DFT results

We ran transition-state theory on optB88-vdW//r²SCAN+rVV10 on the reaction O-H* + Ir(MeCp)(chd) → O-Ir(chd)* + MeCpH (Ir(MeCp)(chd) = (1,3-cyclohexadiene)(methylcyclopentadienyl)iridium) on amorphous SiO2 film surface with an areal OH density of 4.1/nm² (1.45 nm² cell, gas at 10 Pa) (remark: not checked against measurements; one patch of a glass that a learned potential made; the slab has a lower form) and found that its Arrhenius activation energy of desorption of the gaseous product (250 °C) is 1.29 eV and its log10 of the rate constant of desorption of the gaseous product in s⁻¹ (250 °C) is 6.3.